orthorhombic InAsSb2Se2Te4 in Imm2 by PET-OMAD-S (machine-learned potential) (remark: doubtful: the cell and its end members may not have kept one structure) => InSbSeTe2–AsSbSeTe2 mixing energy (Imm2 endmembers as reference) 36.33 meV/atom